Computed values

Within WC, tetragonal Ga<sub>2</sub>AlBN<sub>4</sub> (No. 111) is found to have a theoretical band gap of 2.95 eV.
Within M06-2X, 2H-AgAlO<sub>2</sub> (+0.75% biaxial strain in the (11-20) plane) is found to have a theoretical band gap of 6.38 eV. Experimentally, unstrained AgAlO2 (orthorhombic β, Pna21) has a band gap of 2.95 eV.
Within MS-PBEl, hexagonal BaSe (No. 194) is found to have a theoretical band gap of 2.16 eV. Measurements on BaSe (Fm-3m) find a band gap of 3.7 eV.
Within BEEF-vdW, orthorhombic Cu<sub>2</sub>SnS<sub>3</sub> (No. 44) (at 6 GPa) is found to have a theoretical band gap of 0.00 eV.
Within HSE06+D3(BJ), monoclinic Ga<sub>2</sub>TeSe<sub>2</sub> (No. 8) is found to have a theoretical band gap of 0.95 eV.
tetragonal KCoO<sub>2</sub> (No. 129) (-2% biaxial strain in the (001) plane) was studied in AK13 (remark: not the ground state), where its theoretical band gap equals 0.63 eV.
Lu2B2O4SeS (Cm) was studied in r²SCAN+D3(BJ), where its theoretical band gap equals 3.03 eV.
Within vdW-DF-cx, orthorhombic YAlO<sub>3</sub> (No. 26) is found to have a theoretical band gap of 4.39 eV.
Within HISS, cubic MgTiZnPt (No. 216) is found to have a theoretical band gap of 0.00 eV.
ZnAl3 (Cmmm) was studied in r2SCAN, where its theoretical band gap equals 0.00 eV.
Ga3Al2P3Sb2 (Imm2) (-3% biaxial strain in the (001) plane) was studied in PBEsol, where its theoretical band gap equals 0.00 eV.
orthorhombic Cs<sub>2</sub>Sn<sub>2</sub>Cl<sub>5</sub>I (No. 38) was studied in PBEsol, where its theoretical band gap equals 0.84 eV.